Q: What does r2SCAN+rVV10 give for Ru(acac)3 adsorbed on Ru(0001), with a quarter layer of O in hcp hollows (2×2) (coverage 0.57 per nm², intact) (remark: partly dissociated, with a bond stretched by over 18%)?
A: The shortest O-Ru bond length between adsorbate and surface is 2.06 Å, the shortest Ru-O bond length between adsorbate and surface is 2.01 Å, the largest change in Ru-O bond length on adsorption is 1.559 Å, the largest change in C-O bond length on adsorption is 0.041 Å and the largest Δd(C-C) on adsorption is -0.028 Å.